GaAl2As3 (No. 156), temperature: 300 | hybrid DFT (HSE06) | lattice thermal conductivity along c at 300 K by the Boltzmann equation in HSE06: 37.71 W/(m K)
WSb2O6 (No. 41), spin polarisation off | DFT (r2SCAN) | formation energy: -1.81 eV per atom
LaAgHf2N4 (No. 164) | DFT (r2SCAN) | density: 9.33 g/cm³ | energy above competing phases: 210 meV/atom | cohesive energy: 6.20 eV/atom
Pb2HfTiO6 (R3) | r2SCAN with independent particles and HSE06's gap, at long wavelengths | long-wave birefringence by independent particles: 0.075 | long-wave refractive index by independent particles: 1.99